Simulation summary

hexagonal ZrHfN2 (space group P-6m2), neutral V_Hf defect, calculated in a cell of 48 atoms by DFT-PBEsol -> density of states within about 0.4 eV of the Fermi level 0.261 states/eV per atom